Simulation summary

compound  system  theory  remark  ⁷¹Ga quadrupolar coupling constant C_Q [MHz]
amorphous Ga2O3  Ga atom (bonded to 4 O at 1.83 to 1.91 Å) (the lower in coupling of 2 such), defect-free, quenched sample 5  r2SCAN with semicore states  such values missed their lab check; a learned potential made the glass  -30.8